Simulation summary

* SnAuSb2 [Cmmm]: PET-OMat-S (machine-learned potential) lowest optical phonon at the zone centre (negative if imaginary) 50.78 cm⁻¹
* YPdAs [P63mc]: DFT (PBEsol) lowest optical phonon at the zone centre (negative if imaginary) 84.99 cm⁻¹
* NbZrHf2N3 [R3m]: DFT (PBEsol) lowest optical phonon at the zone centre (negative if imaginary) 58.45 cm⁻¹
* CuYSrSe3 [P21/m]: PET-OMat-S (machine-learned potential) lowest optical phonon at the zone centre (negative if imaginary) 49.25 cm⁻¹
* CuSbSe [Pnma]: DFT (PBEsol) lowest optical phonon at the zone centre (negative if imaginary) 27.57 cm⁻¹
* Rh8Nb [I4/mmm]: MACE-MPA-0 (machine-learned potential) lowest optical phonon at the zone centre (negative if imaginary) 124.2 cm⁻¹
* ScSnTe [P4/nmm]: DFT (PBEsol) lowest optical phonon at the zone centre (negative if imaginary) 37.51 cm⁻¹
* CdHg2STe2 [Imm2]: DFT (PBEsol) lowest optical phonon at the zone centre (negative if imaginary) 15.02 cm⁻¹
* ZnPt2Sc [I-4m2]: SevenNet-0 (machine-learned potential) lowest optical phonon at the zone centre (negative if imaginary) 84.28 cm⁻¹
* Sc2YN3 [P4/nmm]: MACE-MPA-0 (machine-learned potential) lowest optical phonon at the zone centre (negative if imaginary) 117.2 cm⁻¹
* AlAg6 [I4/mmm]: EAM (force field) lowest optical phonon at the zone centre (negative if imaginary) 45.00 cm⁻¹
* LiNaSeO4 [I-4]: SevenNet-0 (machine-learned potential) lowest optical phonon at the zone centre (negative if imaginary) 117.1 cm⁻¹
* Ni2PtSc3 [P4/mmm]: DFT (PBEsol) lowest optical phonon at the zone centre (negative if imaginary) 79.77 cm⁻¹
* ScSiSe3 [R-3]: MACE-MPA-0+D3(BJ) (machine-learned potential) lowest optical phonon at the zone centre (negative if imaginary) 72.65 cm⁻¹
* MoW2Ge3Si3 [I4mm]: DFT (PBEsol) lowest optical phonon at the zone centre (negative if imaginary) 100.8 cm⁻¹
* Hf2Y2N3 [C2/m]: SevenNet-0 (machine-learned potential) lowest optical phonon at the zone centre (negative if imaginary) 84.20 cm⁻¹
* Y5GeTe4 [I4/m]: PET-OMAD-S (machine-learned potential) lowest optical phonon at the zone centre (negative if imaginary) 40.81 cm⁻¹
* MgCdZnTe3 [Cm]: PET-OMat-S (machine-learned potential) lowest optical phonon at the zone centre (negative if imaginary) 40.60 cm⁻¹
* Nb3ZrC3 [R3m]: DFT (PBEsol) lowest optical phonon at the zone centre (negative if imaginary) 72.02 cm⁻¹
* FeRu2V5 [I4/mmm]: SevenNet-0 (machine-learned potential) lowest optical phonon at the zone centre (negative if imaginary) 69.06 cm⁻¹
* Cu2GeSe3 [Cmc21]: DFT (PBEsol) lowest optical phonon at the zone centre (negative if imaginary) 42.66 cm⁻¹
* In6Zr5Y [Immm]: DFT (PBEsol) lowest optical phonon at the zone centre (negative if imaginary) 59.79 cm⁻¹
* CuNi3Co6 [Amm2]: DFT (PBEsol) lowest optical phonon at the zone centre (negative if imaginary) 151.0 cm⁻¹
* ZnAu3 [P-6m2]: DFT (PBEsol) lowest optical phonon at the zone centre (negative if imaginary) 41.57 cm⁻¹
* IrNiSi [P4/nmm]: PET-OMat-S (machine-learned potential) lowest optical phonon at the zone centre (negative if imaginary) 95.12 cm⁻¹
* Zn2IrMg [I-4m2]: PET-MAD-S 1.6 (machine-learned potential) lowest optical phonon at the zone centre (negative if imaginary) 122.4 cm⁻¹
* CdPbSTe [R3m]: PET-OMat-S (machine-learned potential) lowest optical phonon at the zone centre (negative if imaginary) 54.23 cm⁻¹
* Mg2SrF6 [P-31m]: DFT (PBEsol) lowest optical phonon at the zone centre (negative if imaginary) 104.4 cm⁻¹, mean electronic relative permittivity 2.025, long-wavelength refractive index (mean over directions) 1.423, birefringence (extraordinary less ordinary index) 0.000
* Al2Ni3PdHf2 [P3m1]: PET-OMat-S (machine-learned potential) lowest optical phonon at the zone centre (negative if imaginary) 94.44 cm⁻¹
* ZrVCN [R-3m]: MACE-MPA-0 (machine-learned potential) lowest optical phonon at the zone centre (negative if imaginary) 36.51 cm⁻¹
* IrRuBaGe2 [I-4m2]: DFT (PBEsol) lowest optical phonon at the zone centre (negative if imaginary) 100.6 cm⁻¹
* Ni5Pt6Co [Cmmm]: r2SCAN meta-GGA lowest optical phonon at the zone centre (negative if imaginary) -168.4 cm⁻¹